Computed values

crystal; space group; system; theory; result
CsK₂P; Fm3̄m; -; HSE06 with spin-orbit coupling where it matters, at 300 K; m*_DOS,h (HSE06) 7.34 mₑ
Hg3TeI4; Cc; -; HSE06 with spin-orbit coupling where it matters, at 300 K; "m*_DOS,h (HSE06) 1.02 mₑ; n-type DOS effective mass md* at the HSE06 level 0.29 mₑ"
SrPb2SeS2; Immm; carriers: holes; HSE06 with spin-orbit coupling where it matters, at 300 K; m*_DOS,h (HSE06) 0.65 mₑ
AlSi2P; R3m; -; HSE06 with spin-orbit coupling where it matters, at 300 K; m*_DOS,h (HSE06) 1.04 mₑ
Tl2O; P-3m1; -; HSE06; "m*_DOS,h (HSE06) 1.81 mₑ; n-type DOS effective mass md* at the HSE06 level 0.85 mₑ; valence band complexity factor Nv*K* from HSE06 19.9; smallest principal hole effective mass (HSE06) 0.23 mₑ; largest principal hole effective mass (HSE06) 0.28 mₑ; min[E_VB1(k) − E_VB2(k)] for the top two valence bands near the VBM (HSE06) 2.16 eV"
In₂MoN₄; Fd3̄m; -; HSE06 with spin-orbit coupling where it matters, at 300 K; m*_DOS,h (HSE06) 1.23 mₑ
Ge₃SiS₈; P4̄; -; HSE06 with spin-orbit coupling where it matters, at 300 K; m*_DOS,h (HSE06) 1.51 mₑ
MgIn₂P₄; I4̄2d; -; HSE06 with spin-orbit coupling where it matters, at 300 K; m*_DOS,h (HSE06) 3.42 mₑ
ZrTe₂Br₅; C2/m; -; HSE06; "m*_DOS,h (HSE06) 3.11 mₑ; valence band complexity factor Nv*K* from HSE06 1.9; smallest principal hole effective mass (HSE06) 1.47 mₑ; largest principal hole effective mass (HSE06) 6.95 mₑ; min[E_VB1(k) − E_VB2(k)] for the top two valence bands near the VBM (HSE06) 0.07 eV; assured hole Fermi surface complexity factor (HSE06) 1.9"
KZn₄As₂P; P4/mmm; -; HSE06; "m*_DOS,h (HSE06) 1.46 mₑ; n-type DOS effective mass md* at the HSE06 level 0.65 mₑ; valence band complexity factor Nv*K* from HSE06 2.9; smallest principal hole effective mass (HSE06) 0.48 mₑ; largest principal hole effective mass (HSE06) 36.49 mₑ; min[E_VB1(k) − E_VB2(k)] for the top two valence bands near the VBM (HSE06) 0.06 eV"
ZnGa₂SnN₄; I4̄; -; HSE06 with spin-orbit coupling where it matters, at 300 K; m*_DOS,h (HSE06) 1.95 mₑ
ZnAl2SnN4; I-4; -; HSE06 with spin-orbit coupling where it matters, at 300 K; m*_DOS,h (HSE06) 1.73 mₑ
indium(II) sulfide; Immm; -; HSE06 with spin-orbit coupling where it matters, at 300 K; m*_DOS,h (HSE06) 3.41 mₑ
carborundum; P3̄m1; -; HSE06 with spin-orbit coupling where it matters, at 300 K; m*_DOS,h (HSE06) 1.64 mₑ
K₂AuAsS₄; P2₁/m; -; HSE06 with spin-orbit coupling where it matters, at 300 K; m*_DOS,h (HSE06) 2.40 mₑ
Be2(NH3)B2N2F4; R3; -; HSE06 with spin-orbit coupling where it matters, at 300 K; m*_DOS,h (HSE06) 2.58 mₑ